| crystal | space group | functional | magnetic moment per atom [Bohr magnetons per atom] |
|---|---|---|---|
| V<sub>2</sub>P<sub>5</sub> | Pnma, no. 62 | DFT-r2SCAN | 0.0 |
| MnPd<sub>2</sub>Au<sub>9</sub> | P4/mmm, no. 123 | DFT-r2SCAN | 0.4 |
| Mg<sub>2</sub>Mn<sub>3</sub>O<sub>8</sub> | C2/m, no. 12 | r2SCAN+U | 0.0 |
| Co8IrS8 | Fm-3m | DFT-r2SCAN | 0.0 |
| Nb9WO25 | P4/n | r2SCAN+U | 0.0 |
| Li2CeNiO4 | I-4m2 | r2SCAN+U | 0.0 |
| Y<sub>3</sub>Mg<sub>4</sub> | P6<sub>3</sub>/m, no. 176 | DFT-r2SCAN | 0.0 |
| Y<sub>3</sub>RhIr<sub>2</sub> | Cmmm, no. 65 | DFT-r2SCAN | 0.0 |
| Mn6AlSi | P4/mmm | DFT-r2SCAN | 0.0 |
| Cs2VI4Br2 | P-1 | r2SCAN+U+rVV10 | 0.1 |
| La<sub>11</sub>In<sub>6</sub>Ge<sub>4</sub> | I4/mmm, no. 139 | DFT-r2SCAN | 0.0 |
| Mo<sub>2</sub>Pt<sub>9</sub>Cu | P4/mmm, no. 123 | DFT-r2SCAN | 0.0 |